Computed values

crystal & symmetry & theory & incompressibility [GPa] \\
\hline
rhombohedral V$_{5}$Co$_{8}$ & #166 & MEAM (force field) & 170 \\
LiNbO3-type ZnTiO3 & R3c & optPBE-vdW & 167 \\
BrN$_3$Pb & P2$_1$/m & GGA-PBEsol & 45 \\
triclinic MgBeSi$_{2}$As$_{3}$P & #1 & GGA-PBEsol & 75 \\
MoO$_8$TiV$_2$ & Cmm2 & GGA-PBEsol & 227 \\
orthorhombic Sc$_{4}$CuAg$_{5}$ & #65 & r²SCAN & 94 \\
tetragonal CdBeZnHgTe$_{4}$ & #82 & GGA-PBEsol & 48 \\
monoclinic Ag$_{2}$HgGeSe$_{3}$Te & #8 & MACE-MPA-0 (machine-learned potential) & 37 \\
tetragonal LaTa$_{2}$Fe$_{3}$ & #123 & PET-OMat-S (machine-learned potential) & 146 \\
trigonal ZnHg$_{5}$Te$_{6}$ & #157 & MACE-MPA-0+D3(BJ) (machine-learned potential) & 40 \\
tetragonal Rb$_{2}$Hg$_{2}$SnI$_{4}$ & #139 & MACE-MPA-0 (machine-learned potential) & 13 \\
orthorhombic Y$_{4}$BSe$_{2}$S & #65 & HSE & 82 \\